First-principles data

compound, symmetry, case, theory, work function [eV]
RuNiSi, Pnma, "(100) surface, 8.2 Å film", PBEsol, 4.42
AlTa₂Zr₃C₂, "P3m1, #156", "(11-20) surface plane, 7.9 Å slab", HSE06, 3.18
Ga₂CuBa, "Cmcm, #63", "(110) surface plane, 7.8 Å slab", PBEsol, 3.91
NbTi, "P4/mmm, #123", "(110) surface plane, 12.1 Å slab", HSE06, 4.76
Al₂CuPtRu₂, "Cmmm, #65", "(010) surface plane, 12.6 Å slab", r2SCAN, 4.93
Sc3RhAl3Sn2, P-62m, "(10-10) surface, 12.0 Å film", r2SCAN+D3(BJ)+SOC, 3.72
InAuNi₂Sb, "P3m1, #156", "(11-20) surface plane, 4.2 Å slab", LDA, 4.70
ScPtAg, P4/nmm, "(100) surface, 8.7 Å film", rev-vdW-DF2, 4.03